formula  space group  case  functional  result
Ti3PtSe6  R-3  neutral O interstitial, 30-atom cell  r²SCAN  largest shift of a host atom 0.803 Å
AuCs₃Ge₄  Pmmn, #59  (100) slab, 17.8 Å thick layer  HSE  mean distance to the nearest neighbour 2.933 Å; distance between the film's outermost nuclei 17.21 Å; shortest distance between two atoms 2.537 Å